DFT results

Crystal; Symmetry; System; Theory; Result
In1 N1 Ti3; Cmmm, No. 65; (010) facet, top layer half a plane of In, then 2 Ti; r2SCAN; outward displacement of the outermost In atoms relative to the slab centre 0.00 Å
Al5 V6 Zn1; Immm, No. 71; (001) facet, top layer V2Al, then Al; r2SCAN; "outward displacement of the outermost V atoms relative to the slab centre -0.08 Å; outward displacement of the outermost Al atoms relative to the slab centre 0.08 Å"
Ag1 Si1 Tm1; P-62m, No. 189; (10-10) facet, top layer half a plane of Ag1 Si1 Tm1, then Ag; r2SCAN; "outward displacement of the outermost Tm atoms relative to the slab centre -0.16 Å; outward displacement of the outermost Ag atoms relative to the slab centre -0.28 Å; outward displacement of the outermost Si atoms relative to the slab centre 0.04 Å"
Ge2 Ta1; P6_222, No. 180; (11-21) facet, top layer Ge2 Ta1, then Ge2 Ta1 and Ge2 Ta1; r2SCAN; "outward displacement of the outermost Ge atoms relative to the slab centre 0.01 Å; outward displacement of the outermost Ta atoms relative to the slab centre -0.32 Å"
F5 Ir1; C2/c, No. 15; (510) facet, top layer F, then half a plane of F, half a plane of F, F, 2 Ir and 4 F; r2SCAN+rVV10; outward displacement of the outermost F atoms relative to the slab centre 0.01 Å
V2 W5; C2/m, No. 12; (112) facet, top layer V2 W5, then V2 W5; r2SCAN; "outward displacement of the outermost W atoms relative to the slab centre -0.05 Å; outward displacement of the outermost V atoms relative to the slab centre -0.09 Å"
Al1 Fe3 Sc2; P6_3/mmc, No. 194; (10-11) facet, top layer half a plane of Al, then ScFe; r2SCAN; outward displacement of the outermost Al atoms relative to the slab centre -0.14 Å
C1 V2; Pnma, No. 62; (101) facet, top layer V, then V and V; r2SCAN; outward displacement of the outermost V atoms relative to the slab centre -0.12 Å